DFT results

| compound | space group | case | method | atomic volume [Å³/atom] |
|---|---|---|---|---|
| orthorhombic GeSi2O6 | C222 | 3 GPa | PET-MAD-S 1.6 (machine-learned potential) | 14.2 |